DFT results

trigonal LuCaIO₆ (space group P-31c) was studied in r2SCAN + SOC, where its spin-splitting energy ΔE (VB) equals 0.00 meV, its spin-splitting coefficient αVB equals 0.00 eV Å, its spin splitting of the conduction band equals 0.00 meV and its conduction-band spin-splitting constant α equals 0.00 eV Å.
monoclinic CsAsCl₄ (space group P2₁) was studied in r2SCAN + SOC, where its spin-splitting energy ΔE (VB) equals 0.00 meV and its spin splitting of the conduction band equals 1 meV.
monoclinic VYSr₂O₆ (space group C2/m) was studied in r2SCAN + SOC, where its spin-splitting energy ΔE (VB) equals 0.00 meV, its spin-splitting coefficient αVB equals 0.00 eV Å, its spin splitting of the conduction band equals 0.00 meV and its conduction-band spin-splitting constant α equals 0.00 eV Å.
Within r2SCAN + SOC, monoclinic MgNaCsO₂ (space group C2/c) is found to have a spin-splitting energy ΔE (VB) of 0.00 meV, a spin-splitting coefficient αVB of 0.00 eV Å, a spin splitting of the conduction band of 0.00 meV and a conduction-band spin-splitting constant α of 0.00 eV Å.
Within r2SCAN + SOC, orthorhombic CaAgRb₂Cl₅ (space group Cmc2₁) is found to have a spin-splitting energy ΔE (VB) of 77 meV, a spin-splitting coefficient αVB of 0.49 eV Å and a spin splitting of the conduction band of 0.00 meV.
Within r2SCAN + SOC, monoclinic Zn₃Na₂F₈ (space group C2/m) is found to have a spin-splitting energy ΔE (VB) of 0.00 meV, a spin-splitting coefficient αVB of 0.00 eV Å, a spin splitting of the conduction band of 0.00 meV and a conduction-band spin-splitting constant α of 0.00 eV Å.
Within r2SCAN + SOC, monoclinic TaMg₂N₃ (space group C2/m) is found to have a spin-splitting energy ΔE (VB) of 0.00 meV, a spin-splitting coefficient αVB of 0.00 eV Å, a spin splitting of the conduction band of 0.00 meV and a conduction-band spin-splitting constant α of 0.00 eV Å.
monoclinic TiAcCsO₄ (space group P2₁/m) was studied in r2SCAN + SOC, where its spin-splitting energy ΔE (VB) equals 0.00 meV, its spin-splitting coefficient αVB equals 0.00 eV Å, its spin splitting of the conduction band equals 0.00 meV and its conduction-band spin-splitting constant α equals 0.00 eV Å.
Within r2SCAN + SOC, K2CaP2O6 (space group C2/m) is found to have a spin-splitting energy ΔE (VB) of 0.00 meV, a spin-splitting coefficient αVB of 0.00 eV Å, a spin splitting of the conduction band of 0.00 meV and a conduction-band spin-splitting constant α of 0.00 eV Å.
Rb2KGaBi2 (space group Ibam) was studied in r2SCAN + SOC, where its spin-splitting energy ΔE (VB) equals 0.00 meV, its spin-splitting coefficient αVB equals 0.00 eV Å, its spin splitting of the conduction band equals 0.00 meV and its conduction-band spin-splitting constant α equals 0.00 eV Å.
Within r2SCAN + SOC, triclinic C₂₄H₃₅I₂NO₅ (space group P1) is found to have a spin-splitting energy ΔE (VB) of 19 meV, a spin-splitting coefficient αVB of 0.13 eV Å, a spin splitting of the conduction band of 6 meV and a conduction-band spin-splitting constant α of 0.08 eV Å.
Within r2SCAN + SOC, monoclinic Ba₂GeS₅ (space group Cm) is found to have a spin-splitting energy ΔE (VB) of 11 meV and a spin splitting of the conduction band of 4 meV.
Cs2K2TiO4 (space group I-42m) was studied in r2SCAN + SOC, where its spin-splitting energy ΔE (VB) equals 0.00 meV and its spin splitting of the conduction band equals 0.00 meV.
Within r2SCAN + SOC, monoclinic C₁₂H₁₄CaN₈ (space group P2₁/c) is found to have a spin-splitting energy ΔE (VB) of 0.00 meV, a spin-splitting coefficient αVB of 0.00 eV Å, a spin splitting of the conduction band of 0.00 meV and a conduction-band spin-splitting constant α of 0.00 eV Å.
Within r2SCAN + SOC, rhombohedral Zr₂Na₄Ge₃O₁₂ (space group R-3c) is found to have a spin-splitting energy ΔE (VB) of 0.00 meV, a spin-splitting coefficient αVB of 0.00 eV Å, a spin splitting of the conduction band of 0.00 meV and a conduction-band spin-splitting constant α of 0.00 eV Å.
Rb2HfH6 (space group Ama2) was studied in r2SCAN + SOC, where its spin-splitting energy ΔE (VB) equals 0.00 meV, its spin splitting of the conduction band equals 8 meV and its conduction-band spin-splitting constant α equals 0.20 eV Å.